Simulation summary

We ran r2SCAN on the orthorhombic Sc₅In₂Te₂ (110) surface (Cmce, orthorhombic) (terminated by half a plane of Sc over Sc and In) and found that its directionally averaged tensile surface stress is 1.1 N/m.
When Li2B2O4(OH)4 (P21/c) is calculated with r²SCAN+rVV10, the interlayer d-spacing of the bulk is 6.87 angstrom and the shortest distance between atoms in adjacent layers is 1.74 angstrom.